First-principles data

1. bare RuAl(110) surface, surface Ru atom (bonded to 6 Al and 4 Ru, and to N of the adsorbate; 0.2 Å above the adsorbate-free surface's top heavy atom) beside intact adsorbed NMe3, coverage 1.00 per nm²: RPBE ΔSCF on r²SCAN+rVV10 geometries (remark: its lab check passed, but had no case like this) ruthenium 3d5/2 core-electron binding energy shift (ΔCEBE) from the same level in the substrate 0.16 eV